We ran r2SCAN on WSi2 (tungsten silicide) (I4/mmm, #139) (C11b, uniaxial tension along [100] superimposed on a constant 8 GPa hydrostatic pressure, remaining stresses relaxed, stress and strain zeroed at the hydrostatic state) and found that its transverse strain ε_[010] under an applied tensile strain of 1% is -0.2 %, its transverse strain ε_[010] under an applied tensile strain of 2.5% is -0.6 %, its transverse strain ε_[010] under an applied tensile strain of 5% is -1.3 %, its transverse strain ε_[010] under an applied tensile strain of 7.5% is -1.8 %, its transverse strain ε_[010] under an applied tensile strain of 10% is -2.5 % and its transverse strain ε_[010] under an applied tensile strain of 12.5% is -3.2 %. We ran HSE06 on r2SCAN+rVV10 geometries on polar orthorhombic HfO2 (space group 29) with cation-site Sc at 6.25% and compensating O vacancies on 1.56% of the O sublattice (stress-free, single Hf30Sc2O63 special quasirandom structure, lowest-barrier path found without constraints for polarization reversal in 32 formula units) and found that its calculated VBM–CBM gap (at the transition state) is 5.08 eV. We ran ωB97M-V//ωB97X-D3(BJ) on gaseous Sr(OH)2 (name: dihydroxostrontium) (remark: not checked against measurements) and found that its ionization energy without geometry relaxation is 9.43 eV, its AIE is 8.41 eV, its EA (vertical) is 0.18 eV, its AEA is 0.29 eV and its vertical detachment energy of the anion is 0.38 eV. When HCHO adsorbed on Si(100)-(2×1) with one OH and one H per dimer, all OH on the same side of the row (undissociated, 0.85 molecules/nm²) is calculated with r2SCAN+rVV10 (remark: at best metastable, as a reacted form is lower in r2SCAN+rVV10), the total Bader charge summed over the adsorbate atoms, net of nuclear charge is 0.00 e and the vacuum level shift ΔE_vac due to adsorption is 0.21 eV.